- CoSc6Te2 (P-62m, #189): r2SCAN avg. screening shift (Sc 2p3/2) -0.16 eV
- FeSc6Sb2 (P-62m, #189): r2SCAN avg. screening shift (Sc 2p3/2) -0.17 eV